formula, symmetry, method, result
Y3RhPt2Zn2Sn, "Amm2, No. 38", DFT (r2SCAN), Sn-site V_zz -2.23 ×10²¹ V/m²
magnesium cadmium oxide (MgCdO2), "Cm, No. 8", DFT (r2SCAN), rms atomic displacement of magnesium per Cartesian direction at 0 K 0.051 Å; rms atomic displacement of cadmium per Cartesian direction at 0 K 0.041 Å; rms atomic displacement of oxygen per Cartesian direction at 0 K 0.056 Å
ScGaO3, R-3, DFT (r2SCAN), polaronic electron mass 5.6 m_e
calcium silver fluoride (CaAg6F12), "P-1, No. 2", DFT (r2SCAN), effective mass of electrons 12.00 m_e